First-principles data

We ran PBEsol on Al₃Cu₂ (space group I4/mmm) (under 4 GPa) (remark: without LO-TO splitting) and found that its highest Γ-point phonon frequency is 316 cm-1.

We ran r2SCAN on Mg₃Hf₂TiIr₃Ga₃ (space group Imm2) (+3.6% isotropic strain within the (001) plane) (remark: without LO-TO splitting) and found that its highest Γ-point phonon frequency is 349 cm-1.

When CuSi (space group Immm) (at 5 GPa) is calculated with PBEsol (remark: without LO-TO splitting), the highest Γ-point phonon frequency is 451 cm-1.

When Fr₂Mn₂BrCl₅ (space group Amm2) is calculated with PBEsol (remark: not the ground state; without LO-TO splitting), the highest Γ-point phonon frequency is 269 cm-1.